Simulation summary

formula, space group, system, functional, remark, result
interstitial fluorine near the interface between amorphous HfO₂ and the underlying amorphous InGaZn₄O₇, -, "distance to interface 2 = 0.4 Å, in a-InGaZn₄O₇, CN(Hf) = 2 at q = +1, CN(Hf) = 1 at q = -1", HSE06, one site in one model; one charge is only metastable; the glass itself may hold the carrier; includes a wider rearrangement of the stack; involves a charge at which the stack's own anions bond to each other; the defect moves or rebonds away from this site; not converged with the cell's size; this method missed its lab check; includes rebonding, ΔQ = (Σ mi ΔR_i²)^½ between charge states +1 and 0 18.2 amu^½ Å
amorphous HfAl2O5, -, "reaction Al-O + HCl → Al-Cl + H-O of one molecule with one Al-O bond, at one 1.8 Å bond picked as typical, with the attacked Al bonded to 5 O, and the leaving O to 2 Al and 1 Hf at angles of 101° and 103° to the bond", PBE0-D3(BJ) on r²SCAN+rVV10 geometries, a learned potential made the glass; the molecule falls apart with no barrier; the attacked bond doesn't fully break, calculated Γ-point electronic gap of the cell in the reaction's final state 6.27 eV
unmodified copper (110), -, "ordered monolayer of the amine C8H19N (R-NH2 → RNH2*, R = octyl), areal density 5.58 nm⁻², 1-molecule supercell", rev-vdW-DF2, -, n(gauche) for the tail bonds 0 per cell; avg. no. of bonds to substrate 1 per molecule; N(molecule)–Cu(surface) bond length 2.10 Å
bulk solid phase of CuI, F-43m, etch reaction CuI(s) + PMe3(g) → CuI(PMe3)(g), r²SCAN+rVV10, -, overall reaction energy per atom removed 0.21 eV